First-principles data

DFT-LDA run on SbBN₂ (P-4m2, tetragonal), at the lattice parameters of AlBN₂ finished: density of states within about 0.2 eV of the Fermi level = 0.390 states/eV per atom, mean Fermi velocity = 3.831 10⁵ m/s
TASK run on Ir₃Cr (Pm-3m, cubic) (remark: doubtful) finished: computed band gap = 0.0 eV
PET-OMat-S (machine-learned potential) run on Ru₂CaGeP (I4mm, tetragonal) finished: shear modulus (Hill average) = 68.35 GPa, Young's modulus (Hill average) = 170.3 GPa, elastic constant C11 = 235.1 GPa, elastic constant C12 = 78.59 GPa, elastic constant C13 = 65.33 GPa, elastic constant C33 = 146.3 GPa
r2SCAN meta-GGA run on In₄ScLuS₈ (C2/m, monoclinic), -3% (010) biaxial strain, out-of-plane dimension fixed finished: lowest optical phonon at the zone centre (negative if imaginary) = 49.75 cm⁻¹